First-principles data

When the (100) facet of YbMgGe (ytterbium magnesium germanide) (space group Pnma) (7.2 Å film) is calculated with PBEsol, the surface energy γ is 1.06 J/m².